Relaxed structures from a DFT study of these cases:
- Mg on Ga's site with added H near the interface of pseudomorphic Al0.25Ga0.75N on GaN(0001)
- Mg on Ga's site near the interface of pseudomorphic Al0.25Ga0.75N on GaN(0001)

They can include metastable forms and reference structures, such as a clean host or a free molecule. Learned potentials proposed many of the starting structures, and made any amorphous part.

A periodic cell (Al20Ga139HMgN160), relaxed in r2SCAN:
321
Lattice="12.7344 0 0 0 11.0283 0 0 0 25.7721" pbc="T T T"
N 3.181 1.84 0.67
N 6.365 1.84 0.717
N 9.549 1.839 0.671
N 12.733 1.842 0.714
N 1.588 4.596 0.715
N 4.774 4.595 0.718
N 7.955 4.595 0.715
N 11.143 4.595 0.717
N -0.001 7.355 0.671
N 3.181 7.356 0.717
N 6.365 7.354 0.67
N 9.55 7.356 0.715
N 1.592 10.11 0.714
N 4.771 10.11 0.717
N 7.959 10.111 0.718
N 11.14 10.111 0.716
Ga 1.595 0.923 1.338
Ga 4.768 0.923 1.34
Ga 7.962 0.924 1.341
Ga 11.136 0.924 1.34
Ga 3.181 3.671 1.34
Ga 9.549 3.672 1.339
Ga 1.585 6.437 1.34
Ga 4.779 6.438 1.339
Ga 7.952 6.438 1.338
Ga 11.146 6.438 1.339
Ga -0.001 9.186 1.34
Ga 6.365 9.185 1.339
Ga 6.365 3.677 1.351
Ga 12.733 3.677 1.351
Ga 3.181 9.192 1.351
Ga 9.55 9.191 1.35
N 1.592 0.92 3.294
N 4.772 0.92 3.295
N 7.96 0.921 3.296
N 11.14 0.921 3.295
N -0.001 3.676 3.302
N 3.182 3.674 3.295
N 6.366 3.676 3.302
N 9.549 3.675 3.295
N 1.589 6.435 3.295
N 4.776 6.435 3.295
N 7.956 6.435 3.294
N 11.143 6.435 3.295
N -0.001 9.189 3.295
N 3.182 9.191 3.302
N 6.366 9.188 3.295
N 9.55 9.191 3.302
Ga -0.001 1.837 3.93
Ga 3.182 1.838 3.934
Ga 6.366 1.838 3.931
Ga 9.55 1.839 3.934
Ga 1.591 4.596 3.93
Ga 4.773 4.596 3.93
Ga 7.959 4.596 3.93
Ga 11.141 4.596 3.93
Ga -0.001 7.353 3.934
Ga 3.183 7.352 3.93
Ga 6.366 7.352 3.934
Ga 9.55 7.352 3.93
Ga 1.59 10.11 3.931
Ga 4.775 10.11 3.93
Ga 7.957 10.109 3.93
Ga 11.142 10.11 3.93
N 0 1.837 5.885
N 3.183 1.837 5.887
N 6.366 1.837 5.886
N 9.551 1.838 5.887
N 1.592 4.595 5.885
N 4.774 4.595 5.886
N 7.959 4.595 5.886
N 11.142 4.595 5.886
N 0 7.352 5.887
N 3.183 7.351 5.885
N 6.367 7.351 5.887
N 9.55 7.351 5.885
N 1.591 10.109 5.886
N 4.775 10.108 5.885
N 7.958 10.108 5.885
N 11.143 10.109 5.885
Ga 1.591 0.918 6.522
Ga 4.774 0.917 6.52
Ga 7.958 0.917 6.519
Ga 11.143 0.918 6.52
Ga 0 3.675 6.52
Ga 3.182 3.675 6.52
Ga 6.367 3.675 6.521
Ga 9.55 3.676 6.521
Ga 1.592 6.432 6.521
Ga 4.775 6.433 6.521
Ga 7.959 6.432 6.521
Ga 11.142 6.433 6.52
Ga 0 9.19 6.521
Ga 3.183 9.189 6.521
Ga 6.367 9.19 6.521
Ga 9.551 9.19 6.521
N 1.591 0.917 8.476
N 4.773 0.915 8.474
N 7.959 0.916 8.472
N 11.144 0.917 8.474
N 0.001 3.674 8.476
N 3.182 3.674 8.473
N 6.367 3.674 8.479
N 9.551 3.675 8.476
N 1.593 6.431 8.475
N 4.776 6.432 8.474
N 7.96 6.431 8.476
N 11.144 6.433 8.474
N 0.001 9.19 8.475
N 3.183 9.188 8.477
N 6.367 9.188 8.475
N 9.552 9.189 8.477
Ga 0 1.835 9.113
Ga 3.183 1.836 9.11
Ga 6.366 1.83 9.106
Ga 9.551 1.833 9.104
Ga 1.593 4.594 9.112
Ga 4.771 4.595 9.106
Ga 7.96 4.595 9.112
Ga 11.144 4.596 9.106
Ga 3.184 7.349 9.112
Ga 9.552 7.35 9.111
Ga 0.002 7.352 9.109
Ga 6.368 7.35 9.111
Ga 1.591 10.108 9.114
Ga 4.776 10.106 9.112
Ga 7.958 10.107 9.11
Ga 11.146 10.109 9.111
N 0.001 1.835 11.069
N 3.183 1.835 11.063
N 6.365 1.823 11.06
N 9.551 1.83 11.057
N 1.595 4.595 11.067
N 4.767 4.594 11.06
N 7.961 4.592 11.072
N 11.146 4.596 11.06
N 3.186 7.346 11.067
N 6.37 7.349 11.064
N 9.554 7.349 11.067
N 0.005 7.352 11.06
N 1.591 10.109 11.069
N 4.777 10.104 11.067
N 7.957 10.108 11.064
N 11.149 10.11 11.066
Ga 1.593 0.917 11.708
Ga 4.77 0.912 11.704
Ga 7.96 0.915 11.704
Ga 11.142 0.918 11.707
Ga 0.002 3.676 11.695
Ga 3.181 3.671 11.706
Ga 6.354 3.663 11.671
Ga 9.562 3.666 11.682
Ga 1.593 6.433 11.707
Ga 4.778 6.43 11.706
Ga 7.962 6.438 11.707
Ga 11.15 6.434 11.702
Ga 0.002 9.187 11.708
Ga 3.184 9.185 11.698
Ga 6.369 9.186 11.707
Ga 9.553 9.192 11.692
N 9.57 3.629 13.645
N 0.001 3.678 13.643
N 6.348 3.652 13.615
N 3.184 9.183 13.645
N 9.555 9.198 13.632
N 1.619 0.935 13.668
N 4.736 0.926 13.664
N 7.99 0.935 13.667
N 11.111 0.941 13.667
N 3.18 3.635 13.667
N 1.567 6.45 13.665
N 4.809 6.44 13.662
N 7.939 6.439 13.676
N 11.188 6.45 13.655
N 0.002 9.156 13.668
N 6.372 9.152 13.663
Ga 7.964 4.551 14.161
Ga 0 1.842 14.284
Al 3.18 1.833 14.272
Ga 6.358 1.819 14.276
Al 9.55 1.836 14.268
Ga 1.592 4.597 14.284
Ga 4.771 4.588 14.28
Ga 11.148 4.605 14.275
Ga 3.191 7.346 14.29
Al 0.01 7.354 14.273
Al 6.365 7.35 14.282
Ga 9.576 7.364 14.292
Ga 1.595 10.107 14.286
Ga 4.776 10.098 14.285
Ga 7.964 10.102 14.285
Ga 11.146 10.114 14.284
N 7.826 4.473 16.149
H 7.219 5.302 16.103
N 6.335 7.353 16.149
N 3.176 1.838 16.167
N 6.341 1.816 16.235
N -0.001 1.896 16.24
N 9.527 1.877 16.168
N 1.555 4.584 16.241
N 4.803 4.563 16.243
N 11.16 4.6 16.238
N 0.036 7.365 16.165
N 3.186 7.381 16.245
N 9.689 7.481 16.203
N 1.629 10.099 16.243
N 4.735 10.08 16.24
N 8 10.087 16.243
N 11.138 10.147 16.24
Ga 1.59 0.928 16.848
Ga 11.137 0.958 16.849
Ga 3.168 3.669 16.849
Al 12.73 3.692 16.844
Ga 11.179 6.476 16.848
Ga 0.006 9.196 16.846
Al 3.181 9.181 16.845
Ga 6.358 9.169 16.841
Al 9.598 9.228 16.836
Ga 4.742 0.891 16.852
Ga 7.959 0.91 16.851
Al 6.286 3.568 16.868
Ga 9.569 3.692 16.865
Ga 1.598 6.442 16.853
Ga 4.792 6.443 16.855
Mg 8.063 6.676 16.968
N 6.359 3.664 18.741
N 12.726 3.685 18.735
N 3.181 9.189 18.738
N 9.556 9.197 18.736
N 1.618 0.943 18.805
N 4.734 0.934 18.809
N 7.987 0.939 18.806
N 11.103 0.954 18.805
N 3.177 3.639 18.806
N 9.534 3.654 18.8
N 1.56 6.455 18.81
N 4.81 6.451 18.816
N 11.182 6.462 18.811
N 6.367 9.148 18.807
N -0.001 9.16 18.805
N 7.934 6.461 18.934
Al 3.178 1.839 19.412
Ga 6.361 1.834 19.425
Al 9.542 1.846 19.411
Ga 12.73 1.854 19.412
Ga 1.581 4.597 19.414
Ga 4.774 4.594 19.418
Ga 7.939 4.61 19.432
Ga 11.144 4.607 19.415
Al 6.371 7.349 19.442
Al 0.004 7.36 19.414
Ga 3.186 7.358 19.416
Ga 9.56 7.367 19.45
Ga 1.597 10.109 19.412
Ga 4.769 10.1 19.415
Ga 7.966 10.102 19.411
Ga 11.137 10.117 19.413
N 3.179 1.841 21.301
N 9.547 1.844 21.298
N 0.001 7.357 21.303
N 6.352 7.362 21.33
N 6.362 1.874 21.376
N 12.732 1.882 21.369
N 1.555 4.579 21.371
N 4.805 4.577 21.374
N 7.92 4.567 21.39
N 11.17 4.58 21.371
N 3.18 7.393 21.374
N 9.562 7.401 21.402
N 1.623 10.094 21.37
N 4.739 10.093 21.372
N 7.991 10.093 21.372
N 11.109 10.099 21.371
Ga 1.594 0.926 21.975
Ga 4.762 0.923 21.978
Ga 7.964 0.924 21.977
Ga 11.133 0.93 21.974
Ga 3.179 3.671 21.977
Al 6.361 3.675 21.985
Ga 9.546 3.672 21.983
Al 12.73 3.681 21.976
Ga 1.583 6.441 21.977
Ga 4.775 6.439 21.986
Ga 7.95 6.441 21.969
Ga 11.153 6.441 21.986
Al 3.181 9.192 21.977
Ga 6.364 9.19 21.985
Al 9.552 9.2 21.986
Ga 12.732 9.188 21.976
N 1.623 0.942 23.931
N 4.736 0.941 23.933
N 7.992 0.943 23.933
N 11.105 0.943 23.931
N 3.179 3.638 23.933
N 9.55 3.638 23.937
N 6.361 3.676 23.876
N 12.731 3.679 23.868
N 1.555 6.456 23.933
N 4.805 6.454 23.94
N 7.922 6.456 23.933
N 11.178 6.454 23.939
N 3.181 9.192 23.87
N 6.365 9.156 23.94
N 9.549 9.198 23.877
N 12.732 9.153 23.932
Al 3.18 1.84 24.544
Ga 6.364 1.843 24.537
Al 9.549 1.841 24.546
Ga 12.732 1.846 24.534
Ga 1.585 4.595 24.535
Ga 4.775 4.594 24.539
Ga 7.952 4.596 24.534
Ga 11.145 4.595 24.538
Al -0.001 7.355 24.546
Ga 3.18 7.359 24.537
Al 6.366 7.354 24.543
Ga 9.548 7.359 24.533
Ga 1.593 10.11 24.534
Ga 4.768 10.109 24.538
Ga 7.961 10.112 24.539
Ga 11.138 10.112 24.537

A periodic cell (Al20Ga139HMgN160), relaxed in r2SCAN:
321
Lattice="12.7344 0 0 0 11.0283 0 0 0 25.7721" pbc="T T T"
N -0.001 1.841 0.715
N 3.182 1.838 0.672
N 6.366 1.84 0.718
N 9.55 1.839 0.67
N 1.589 4.594 0.717
N 4.775 4.594 0.718
N 7.956 4.595 0.715
N 11.143 4.595 0.715
N 3.182 7.354 0.719
N 6.366 7.352 0.671
N 9.55 7.354 0.715
N 12.733 7.353 0.671
N 1.592 10.109 0.717
N 4.772 10.109 0.719
N 7.96 10.109 0.718
N 11.14 10.109 0.716
Ga 1.595 0.922 1.34
Ga 4.769 0.922 1.341
Ga 7.964 0.922 1.34
Ga 11.136 0.923 1.339
Ga 3.182 3.67 1.341
Ga 9.55 3.671 1.338
Ga 1.585 6.436 1.341
Ga 4.779 6.436 1.34
Ga 7.953 6.436 1.339
Ga 11.146 6.436 1.338
Ga 6.366 9.184 1.34
Ga 12.733 9.184 1.34
Ga 6.367 3.677 1.352
Ga 12.732 3.676 1.351
Ga 3.182 9.191 1.353
Ga 9.55 9.19 1.351
N 1.593 0.92 3.295
N 4.773 0.92 3.297
N 7.961 0.92 3.296
N 11.141 0.92 3.295
N 0 3.676 3.302
N 3.183 3.674 3.296
N 6.367 3.676 3.303
N 9.551 3.674 3.294
N 1.59 6.434 3.296
N 4.777 6.434 3.296
N 7.957 6.434 3.295
N 11.144 6.434 3.295
N 0 9.188 3.295
N 3.183 9.19 3.304
N 6.367 9.188 3.296
N 9.551 9.19 3.302
Ga 0 1.837 3.931
Ga 3.183 1.837 3.935
Ga 6.367 1.837 3.931
Ga 9.551 1.838 3.934
Ga 1.592 4.595 3.931
Ga 4.775 4.595 3.932
Ga 7.96 4.595 3.931
Ga 11.142 4.595 3.93
Ga 0 7.352 3.934
Ga 3.184 7.351 3.932
Ga 6.367 7.352 3.935
Ga 9.551 7.351 3.931
Ga 1.591 10.11 3.932
Ga 4.777 10.109 3.932
Ga 7.958 10.109 3.931
Ga 11.144 10.109 3.931
N 0.002 1.837 5.886
N 3.184 1.837 5.889
N 6.368 1.837 5.886
N 9.553 1.837 5.887
N 1.593 4.594 5.886
N 4.776 4.594 5.888
N 7.961 4.594 5.886
N 11.144 4.594 5.886
N 0.001 7.351 5.888
N 3.185 7.351 5.888
N 6.369 7.351 5.889
N 9.552 7.351 5.886
N 1.593 10.109 5.887
N 4.777 10.108 5.888
N 7.96 10.108 5.887
N 11.145 10.109 5.886
Ga 1.592 0.918 6.523
Ga 4.777 0.918 6.522
Ga 7.96 0.918 6.52
Ga 11.144 0.918 6.522
Ga 0.001 3.675 6.522
Ga 3.184 3.675 6.521
Ga 6.369 3.675 6.521
Ga 9.553 3.675 6.521
Ga 1.593 6.431 6.522
Ga 4.777 6.432 6.523
Ga 7.961 6.432 6.522
Ga 11.144 6.432 6.521
Ga 0.001 9.19 6.522
Ga 3.184 9.189 6.521
Ga 6.369 9.189 6.523
Ga 9.553 9.189 6.521
N 1.593 0.917 8.478
N 4.777 0.918 8.476
N 7.961 0.918 8.473
N 11.146 0.918 8.475
N 0.002 3.674 8.478
N 3.184 3.674 8.475
N 6.37 3.674 8.477
N 9.554 3.674 8.475
N 1.594 6.431 8.476
N 4.778 6.432 8.479
N 7.962 6.431 8.477
N 11.146 6.431 8.475
N 0.003 9.189 8.476
N 3.185 9.189 8.478
N 6.369 9.188 8.479
N 9.555 9.189 8.477
Ga 0.002 1.835 9.114
Ga 3.185 1.836 9.111
Ga 6.37 1.834 9.111
Ga 9.554 1.836 9.11
Ga 1.594 4.593 9.113
Ga 4.776 4.591 9.108
Ga 7.963 4.592 9.111
Ga 11.144 4.594 9.112
Ga 6.372 7.349 9.113
Ga 9.555 7.35 9.111
Ga 0.003 7.351 9.11
Ga 3.184 7.35 9.11
Ga 1.593 10.108 9.115
Ga 4.777 10.109 9.11
Ga 7.963 10.11 9.108
Ga 11.148 10.109 9.112
N 0.004 1.834 11.069
N 3.185 1.835 11.065
N 6.37 1.831 11.066
N 9.555 1.835 11.061
N 1.596 4.594 11.069
N 4.773 4.589 11.062
N 7.965 4.59 11.066
N 11.145 4.594 11.065
N 3.184 7.349 11.067
N 6.374 7.348 11.072
N 9.558 7.349 11.066
N 0.005 7.352 11.062
N 1.594 10.108 11.072
N 4.778 10.11 11.067
N 7.964 10.113 11.062
N 11.152 10.11 11.066
Ga 1.594 0.917 11.71
Ga 4.776 0.92 11.705
Ga 7.966 0.921 11.707
Ga 11.145 0.918 11.708
Ga 0.001 3.674 11.698
Ga 3.183 3.671 11.707
Ga 6.369 3.671 11.692
Ga 9.557 3.67 11.707
Ga 1.59 6.431 11.706
Ga 4.772 6.424 11.688
Ga 7.976 6.423 11.701
Ga 11.151 6.431 11.707
Ga 0.003 9.186 11.71
Ga 3.187 9.187 11.698
Ga 6.374 9.197 11.688
Ga 9.557 9.191 11.693
N 0.002 3.674 13.645
N 6.362 3.668 13.634
N 9.558 9.199 13.633
N 1.625 0.932 13.669
N 4.745 0.935 13.667
N 7.994 0.938 13.668
N 11.118 0.936 13.666
N 3.183 3.636 13.669
N 9.561 3.634 13.658
N 1.564 6.446 13.667
N 4.807 6.441 13.65
N 7.955 6.436 13.67
N 11.186 6.447 13.658
N 0.006 9.152 13.669
N 3.192 9.183 13.651
N 6.376 9.159 13.65
Al 6.395 7.336 14.145
Ga 0.002 1.838 14.288
Al 3.182 1.834 14.272
Ga 6.37 1.835 14.288
Al 9.559 1.838 14.274
Ga 1.59 4.59 14.287
Ga 4.779 4.584 14.279
Ga 7.963 4.564 14.299
Ga 11.143 4.596 14.288
Al 0.003 7.35 14.275
Ga 3.179 7.34 14.278
Ga 9.58 7.365 14.299
Ga 1.595 10.105 14.289
Ga 4.781 10.116 14.277
Ga 7.972 10.111 14.279
Ga 11.149 10.112 14.289
H 5.314 7.96 15.777
N 6.163 7.468 16.076
N 3.177 1.828 16.166
N 6.356 1.846 16.244
N 9.565 1.837 16.166
N 0.006 1.881 16.244
N 4.799 4.544 16.241
N 7.905 4.504 16.215
N 1.56 4.576 16.245
N 11.169 4.584 16.242
N 0.01 7.353 16.167
N 3.187 7.375 16.25
N 9.603 7.444 16.215
N 1.63 10.088 16.245
N 4.751 10.085 16.249
N 8.016 10.108 16.24
N 11.133 10.114 16.243
Ga 7.982 0.944 16.849
Al 6.379 3.649 16.843
Ga 9.53 3.68 16.841
Al 12.725 3.683 16.845
Mg 7.937 6.447 16.814
Ga 11.131 6.455 16.841
Ga 0.001 9.182 16.848
Al 9.584 9.194 16.842
Ga 1.591 0.919 16.852
Ga 4.758 0.924 16.854
Ga 11.144 0.933 16.853
Ga 3.166 3.647 16.854
Ga 4.698 6.335 16.922
Ga 1.569 6.434 16.852
Al 3.178 9.188 16.859
Ga 6.414 9.304 16.922
N 6.36 3.67 18.739
N 12.73 3.68 18.737
N 3.184 9.188 18.746
N 9.554 9.199 18.738
N 1.622 0.937 18.808
N 4.737 0.935 18.811
N 7.992 0.941 18.808
N 11.109 0.944 18.81
N 3.178 3.635 18.81
N 9.543 3.644 18.805
N 4.801 6.443 18.836
N 1.555 6.453 18.809
N 11.169 6.458 18.804
N 0 9.153 18.807
N 6.371 9.162 18.835
N 7.902 6.466 18.857
Al 3.178 1.836 19.417
Ga 6.368 1.845 19.417
Al 9.55 1.849 19.412
Ga 12.731 1.849 19.414
Ga 1.579 4.592 19.416
Ga 4.782 4.571 19.434
Ga 7.946 4.616 19.405
Ga 11.138 4.599 19.406
Al 6.375 7.347 19.439
Ga 3.17 7.36 19.431
Ga 9.526 7.354 19.405
Al 12.723 7.352 19.411
Ga 1.592 10.107 19.417
Ga 4.761 10.111 19.432
Ga 7.984 10.115 19.432
Ga 11.137 10.109 19.414
N 3.18 1.839 21.304
N 9.549 1.84 21.302
N 6.35 7.361 21.324
N 12.731 7.354 21.301
N 6.364 1.875 21.375
N 12.733 1.878 21.372
N 1.556 4.577 21.373
N 4.804 4.574 21.383
N 7.921 4.573 21.377
N 11.172 4.579 21.368
N 3.177 7.391 21.381
N 9.55 7.396 21.376
N 1.622 10.091 21.373
N 4.737 10.093 21.381
N 7.992 10.093 21.383
N 11.109 10.093 21.373
Ga 1.594 0.924 21.978
Ga 4.766 0.927 21.982
Ga 7.965 0.927 21.981
Ga 11.133 0.925 21.975
Ga 3.177 3.668 21.982
Al 6.368 3.676 21.982
Ga 9.546 3.673 21.973
Al 12.728 3.679 21.975
Ga 1.577 6.437 21.98
Ga 4.775 6.437 21.988
Ga 7.95 6.438 21.967
Ga 11.142 6.439 21.973
Al 3.179 9.192 21.985
Ga 6.364 9.188 21.988
Al 9.552 9.19 21.981
Ga 12.731 9.183 21.977
N 1.624 0.94 23.934
N 4.738 0.941 23.937
N 7.992 0.942 23.936
N 11.106 0.941 23.932
N 3.179 3.636 23.936
N 9.549 3.637 23.932
N 6.364 3.676 23.874
N 12.732 3.677 23.868
N 1.553 6.454 23.935
N 4.805 6.453 23.941
N 7.921 6.455 23.931
N 11.176 6.454 23.932
N 3.181 9.191 23.875
N 6.365 9.154 23.941
N 9.549 9.193 23.873
N 12.732 9.15 23.933
Al 3.18 1.838 24.547
Ga 6.366 1.843 24.539
Al 9.55 1.841 24.544
Ga 12.732 1.844 24.534
Ga 1.584 4.593 24.537
Ga 4.776 4.592 24.539
Ga 7.954 4.595 24.533
Ga 11.144 4.595 24.533
Ga 3.179 7.357 24.539
Al 6.366 7.352 24.544
Ga 9.548 7.356 24.532
Al 12.731 7.353 24.544
Ga 1.592 10.108 24.537
Ga 4.769 10.109 24.54
Ga 7.963 10.109 24.538
Ga 11.137 10.109 24.535

A periodic cell (Al20Ga139HMgN160), relaxed in r2SCAN:
321
Lattice="12.7344 0 0 0 11.0283 0 0 0 25.7721" pbc="T T T"
N 0.002 1.842 0.716
N 3.186 1.84 0.669
N 6.37 1.842 0.714
N 9.553 1.84 0.67
N 1.593 4.596 0.715
N 4.78 4.596 0.714
N 7.96 4.596 0.714
N 11.147 4.596 0.716
N 0.003 7.354 0.672
N 3.186 7.356 0.715
N 6.37 7.354 0.668
N 9.553 7.356 0.715
N 1.596 10.111 0.716
N 4.776 10.11 0.715
N 7.963 10.111 0.716
N 11.144 10.111 0.717
Ga 1.599 0.924 1.339
Ga 4.773 0.924 1.339
Ga 7.966 0.924 1.34
Ga 11.139 0.924 1.341
Ga 3.186 3.672 1.339
Ga 9.553 3.672 1.339
Ga 1.589 6.438 1.34
Ga 4.783 6.438 1.339
Ga 7.956 6.438 1.339
Ga 11.15 6.438 1.34
Ga 0.002 9.187 1.341
Ga 6.37 9.186 1.339
Ga 0.002 3.678 1.352
Ga 6.37 3.678 1.35
Ga 3.186 9.192 1.351
Ga 9.553 9.192 1.351
N 1.594 0.921 3.295
N 4.774 0.921 3.294
N 7.962 0.921 3.296
N 11.141 0.921 3.296
N 0 3.677 3.303
N 3.184 3.675 3.295
N 6.368 3.677 3.302
N 9.551 3.675 3.296
N 1.59 6.435 3.296
N 4.778 6.435 3.295
N 7.958 6.435 3.295
N 11.145 6.435 3.296
N 0 9.189 3.296
N 3.184 9.191 3.303
N 6.368 9.189 3.295
N 9.552 9.191 3.303
Ga 0 1.838 3.932
Ga 3.184 1.839 3.934
Ga 6.368 1.838 3.931
Ga 9.551 1.839 3.936
Ga 1.593 4.597 3.932
Ga 4.775 4.597 3.931
Ga 7.96 4.597 3.932
Ga 11.142 4.597 3.933
Ga 0 7.353 3.936
Ga 3.184 7.352 3.932
Ga 6.368 7.353 3.935
Ga 9.551 7.352 3.933
Ga 1.591 10.111 3.932
Ga 4.777 10.11 3.931
Ga 7.959 10.11 3.932
Ga 11.144 10.11 3.933
N 3.182 1.838 5.887
N 6.367 1.838 5.886
N 9.55 1.838 5.89
N 12.733 1.838 5.888
N 1.59 4.595 5.887
N 4.774 4.595 5.887
N 7.959 4.596 5.888
N 11.141 4.596 5.889
N 3.182 7.351 5.887
N 6.367 7.352 5.89
N 9.549 7.352 5.889
N 12.732 7.352 5.891
N 1.589 10.109 5.887
N 4.775 10.109 5.887
N 7.959 10.108 5.888
N 11.141 10.109 5.889
Ga 1.59 0.919 6.523
Ga 4.774 0.919 6.521
Ga 7.958 0.918 6.523
Ga 11.142 0.918 6.525
Ga 3.182 3.676 6.521
Ga 6.367 3.676 6.523
Ga 9.549 3.677 6.525
Ga 12.732 3.676 6.524
Ga 1.59 6.433 6.523
Ga 4.774 6.433 6.523
Ga 7.958 6.433 6.526
Ga 11.14 6.433 6.527
Ga 3.182 9.19 6.521
Ga 6.367 9.19 6.525
Ga 9.55 9.189 6.526
Ga 12.733 9.19 6.526
N 1.588 0.918 8.477
N 4.772 0.918 8.474
N 7.957 0.916 8.476
N 11.14 0.916 8.479
N 3.179 3.675 8.474
N 6.365 3.674 8.479
N 9.548 3.676 8.481
N 12.73 3.676 8.48
N 1.586 6.432 8.478
N 4.772 6.433 8.477
N 7.957 6.432 8.482
N 11.137 6.433 8.482
N 3.18 9.19 8.477
N 6.366 9.189 8.48
N 9.549 9.186 8.485
N 12.731 9.189 8.481
Ga 3.181 1.837 9.111
Ga 6.364 1.833 9.111
Ga 9.548 1.836 9.111
Ga 12.732 1.836 9.114
Ga 1.59 4.594 9.113
Ga 4.77 4.593 9.109
Ga 7.957 4.595 9.118
Ga 11.139 4.596 9.117
Ga 9.546 7.349 9.124
Ga 3.179 7.351 9.111
Ga 6.364 7.35 9.115
Ga 12.73 7.351 9.116
Ga 1.588 10.109 9.114
Ga 4.773 10.109 9.111
Ga 7.957 10.108 9.117
Ga 11.14 10.108 9.119
N 3.179 1.836 11.062
N 6.364 1.828 11.065
N 9.548 1.835 11.062
N 12.731 1.835 11.07
N 1.59 4.594 11.068
N 4.766 4.592 11.061
N 7.956 4.594 11.075
N 11.138 4.599 11.074
N 3.175 7.35 11.064
N 6.362 7.349 11.07
N 9.541 7.345 11.087
N 12.726 7.35 11.072
N 1.586 10.11 11.07
N 4.772 10.108 11.064
N 7.958 10.108 11.073
N 11.139 10.107 11.077
Ga 1.591 0.919 11.708
Ga 4.768 0.916 11.706
Ga 7.958 0.919 11.709
Ga 11.138 0.92 11.707
Ga 3.179 3.672 11.708
Ga 6.356 3.668 11.689
Ga 9.55 3.67 11.706
Ga 12.732 3.675 11.698
Ga 1.586 6.431 11.706
Ga 4.765 6.428 11.699
Ga 7.944 6.427 11.722
Ga 11.137 6.433 11.719
Ga -0.001 9.188 11.71
Ga 3.18 9.188 11.697
Ga 6.362 9.191 11.703
Ga 9.546 9.188 11.709
N 6.347 3.66 13.627
N 12.731 3.678 13.645
N 4.784 6.442 13.649
N 3.18 9.188 13.643
N 1.62 0.937 13.668
N 4.734 0.932 13.663
N 7.989 0.936 13.669
N 11.113 0.935 13.665
N 3.176 3.638 13.666
N 9.558 3.63 13.658
N 1.551 6.448 13.663
N 7.904 6.436 13.702
N 11.156 6.457 13.695
N 0.001 9.154 13.67
N 6.363 9.166 13.654
N 9.549 9.179 13.67
Ga 0.001 1.84 14.284
Al 3.18 1.838 14.273
Ga 6.356 1.827 14.283
Al 9.553 1.832 14.276
Ga 7.947 4.544 14.283
Ga 1.589 4.595 14.286
Ga 4.771 4.592 14.282
Ga 11.138 4.587 14.289
Ga 9.518 7.338 14.268
Al 0.002 7.355 14.272
Ga 3.174 7.35 14.283
Al 6.322 7.368 14.267
Ga 1.594 10.111 14.287
Ga 4.769 10.109 14.29
Ga 7.95 10.11 14.289
Ga 11.152 10.114 14.283
N 6.242 7.418 16.116
N 3.181 1.845 16.167
N 6.345 1.831 16.237
N 9.569 1.817 16.168
N 0.014 1.886 16.24
N 7.915 4.414 16.194
N 1.563 4.582 16.244
N 4.809 4.576 16.241
N 11.179 4.574 16.246
N 0.035 7.365 16.164
N 3.157 7.395 16.237
N 1.629 10.101 16.243
N 4.731 10.102 16.242
N 7.995 10.094 16.244
N 11.157 10.13 16.238
N 9.692 7.475 16.278
Ga 7.963 0.929 16.846
Al 6.357 3.62 16.832
Al 0.011 3.676 16.847
Ga 3.186 3.672 16.849
Ga 9.543 3.652 16.847
Mg 7.689 6.271 16.799
Ga 4.748 6.454 16.838
Al 3.184 9.193 16.843
Ga 6.354 9.182 16.845
Ga 1.604 0.929 16.85
Ga 4.753 0.912 16.853
Ga 11.16 0.947 16.855
Ga 1.6 6.437 16.855
Ga 11.259 6.411 16.865
Ga 0.02 9.193 16.855
Al 9.598 9.31 16.852
H 9.188 7.237 17.136
N 0.007 3.681 18.738
N 6.373 3.676 18.73
N 3.189 9.192 18.737
N 9.564 9.202 18.735
N 1.63 0.942 18.808
N 4.744 0.941 18.811
N 7.998 0.944 18.804
N 11.12 0.944 18.811
N 3.188 3.642 18.806
N 9.56 3.639 18.806
N 1.566 6.456 18.811
N 4.817 6.457 18.802
N 7.949 6.468 18.823
N 11.19 6.458 18.811
N 0.009 9.156 18.81
N 6.373 9.16 18.806
Al 3.189 1.843 19.413
Ga 6.372 1.849 19.413
Al 9.556 1.843 19.412
Ga 0.009 1.851 19.417
Ga 1.594 4.595 19.415
Ga 4.79 4.596 19.405
Ga 7.964 4.611 19.404
Ga 11.152 4.591 19.415
Al 0.013 7.358 19.422
Ga 3.195 7.362 19.415
Al 6.39 7.355 19.409
Ga 9.553 7.361 19.441
Ga 1.608 10.111 19.415
Ga 4.776 10.108 19.413
Ga 7.967 10.111 19.411
Ga 11.15 10.114 19.422
N 3.188 1.843 21.302
N 9.557 1.841 21.301
N 0.008 7.357 21.307
N 6.37 7.359 21.303
N 0.006 1.881 21.373
N 6.372 1.878 21.37
N 1.564 4.58 21.372
N 4.814 4.58 21.367
N 7.932 4.577 21.37
N 11.181 4.58 21.372
N 3.189 7.394 21.372
N 9.564 7.398 21.387
N 1.631 10.095 21.372
N 4.747 10.094 21.372
N 7.999 10.094 21.37
N 11.117 10.095 21.375
Ga 1.604 0.927 21.977
Ga 4.774 0.926 21.974
Ga 7.97 0.926 21.974
Ga 11.142 0.929 21.977
Al 0.005 3.681 21.978
Ga 3.191 3.673 21.974
Al 6.373 3.68 21.973
Ga 9.554 3.672 21.974
Ga 1.593 6.44 21.978
Ga 4.789 6.441 21.974
Ga 7.956 6.439 21.97
Ga 11.159 6.439 21.983
Ga 0.007 9.188 21.98
Al 3.19 9.194 21.977
Ga 6.372 9.186 21.975
Al 9.557 9.198 21.983
N 1.631 0.942 23.933
N 4.744 0.942 23.931
N 7.998 0.943 23.931
N 11.112 0.943 23.933
N 3.188 3.639 23.931
N 9.555 3.639 23.932
N 0.004 3.68 23.87
N 6.371 3.679 23.867
N 1.562 6.456 23.933
N 4.814 6.456 23.931
N 7.929 6.456 23.93
N 11.183 6.456 23.936
N 0.004 9.153 23.935
N 3.188 9.193 23.869
N 6.372 9.154 23.932
N 9.555 9.196 23.873
Ga 0.004 1.846 24.535
Al 3.188 1.841 24.543
Ga 6.371 1.846 24.533
Al 9.554 1.841 24.544
Ga 1.593 4.596 24.535
Ga 4.784 4.596 24.533
Ga 7.959 4.596 24.532
Ga 11.15 4.595 24.536
Al 0.005 7.355 24.546
Ga 3.189 7.359 24.535
Al 6.372 7.355 24.541
Ga 9.554 7.359 24.534
Ga 1.6 10.11 24.536
Ga 4.776 10.11 24.534
Ga 7.966 10.111 24.536
Ga 11.143 10.111 24.537
